Calculated properties

Ag3PO4 in P-3m1 / r2SCAN, harmonic / frequency of the lowest-lying optic mode at the Brillouin-zone centre (r²SCAN, imaginary taken as negative) 32 cm^-1 / maximum Γ-point phonon frequency ω_max (r²SCAN, no non-analytic term correction) 1000 cm^-1 / minimum r2SCAN phonon frequency at cell-doubling zone-boundary points (negative if imaginary) 29 cm^-1 / frequency of the most unstable phonon mode from r2SCAN (negative, or 0 if all modes are stable) 0 cm^-1 / highest frequency in the r²SCAN phonon dispersion 1064 cm^-1 / mode-averaged phonon frequency ω_avg from the r2SCAN meta-GGA 343 cm^-1